Calculated properties

| Compound | Case | Functional | Remark | Distance from O to the nearest host atom [Å] | Coordination number of O |
|---|---|---|---|---|---|
| additional O atom in a-Mo36Si18N46 | in the deepest energy well of each simulation box, averaged over boxes | r2SCAN | a most stable site has a host atom moved to another place, and a lower one may have been missed; a learned potential made the glass | 1.65 | 3 |